Calculated properties

Ba2Cu(PO4)2 (20-1) [No. 12], outermost layer Ba, subsurface O, from the bulk band edges by HSE06 hybrid DFT → electron affinity 1.55 eV
LiNdTi2O6 [Pmc21], (100) surface, ending in half a plane of LiO over O, from the bulk band edges by HSE06 hybrid DFT (remark: 4f levels left out) → electron affinity 3.59 eV
Bi2NiTiO6 (11-20) [No. 146], outermost layer O, subsurface O and O, from the bulk band edges by r2SCAN+U → electron affinity 2.97 eV
Ge7Si25 [P1], (001) surface, ending in GeSi3 over GeSi3 and 4 Si, from the bulk band edges by r2SCAN meta-GGA → electron affinity 4.25 eV
Na3NbS4 (100) [No. 43], outermost layer a half layer of S, subsurface S, S, NaS, Na, NaNb, NaNb, Na, NaS, S, S, S, 2 S, S, Na, Nb, Na4S2, Nb, Na, S, 2 S, S, S, S, NaS, Na, NaNb, NaNb, Na, NaS, S, S, S, 2 S and S, from the bulk band edges by r2SCAN meta-GGA → electron affinity 4.00 eV
orthorhombic distrontium germanide (101) [No. 62], outermost layer Sr, subsurface SrGe, from the bulk band edges by r2SCAN meta-GGA → electron affinity 1.73 eV
Mg2C [Fm-3m], (110) surface, ending in Mg2C over Mg2C, from the bulk band edges by r2SCAN meta-GGA → electron affinity 3.05 eV
Cu3POSe3 (110) [No. 8], outermost layer a half layer of Se, subsurface CuSe, from the bulk band edges by HSE06 hybrid DFT → electron affinity 4.21 eV